| crystal | system | theory | remark | quadrupole coupling constant CQ(²⁷Al) [MHz] | Voronoi spin population of the atom [electrons] |
|---|---|---|---|---|---|
| wurtzite AlN | substitutional vanadium on the Al site, charge +1, spin 1/2, about Cs symmetry, nucleus: Al with 4 N at 1.88 to 1.93 Å, 3.13 Å from the atom with the most spin, mean of 2 alike | r2SCAN on HSE06 geometries | sensitive to the k-mesh | 3.30 | 0.005 |
| alpha-Al2O3 | C-Y pair (C_O–Y_Al), charge +1, spin 1/2, about C1 symmetry, nucleus: Al with 5 O at 1.86 to 1.99 Å and 1 C at 2.10 Å, 2.1 Å from the atom with the most spin | PBEsol on HSE06 geometries | a lower, rearranged state exists | -3.63 | 0.031 |